Crystal & Space group & Case & Theory & Remark & Result \\
\hline
near-interface V_Si for SiO2 on polar-face 4H-SiC (model 3) & - & z = 5.8 Å on the 4H-SiC side of interface 1 (Si-face (0001) 4H-SiC against SiO2), bonded to 4 C atoms & HISS & one site in one model; one charge is only metastable; the same calculation in HSE06 missed its lab check & E(-3/-4) − EV in terms of the 4H-SiC valence band edge 4.02 eV \\
amorphous Ga-Zn oxide (Ga:Zn = 1:5) & - & O atom (bonded to 4 Zn at 1.87 to 2.02 Å) (the lower in coupling of 2 such), defect-free, quenched sample 6 & LAK on r²SCAN geometries & such values missed their lab check; a learned potential made the glass; the sign means little, as η is near 1 & ¹⁷O quadrupolar coupling constant C_Q 2.25 MHz \\
reaction (Cp)* → cyclo[CCHCHCHCH]* + H* on Sc/Si-terminated ScSi(010) (axes c < a < b) & - & - & rev-vdW-DF2 & this method missed its lab check & activation energy (Ea) relative to the adsorbed reactant state 1.57 eV \\
rock-salt PbSe & Fm-3m & Na on Pb's site & HSE06 & this method missed its lab check & upper limit of the stable charge-state range 0.00 e; lowest stable net charge -1 e \\